Computed values

According to r2SCAN meta-GGA, Sc4O (space group Cmce) has a bulk modulus of 80 GPa.

At the r2SCAN meta-GGA level, cubic V3CoGaN (space group P213) shows a net magnetic moment of 0.26 μB/atom.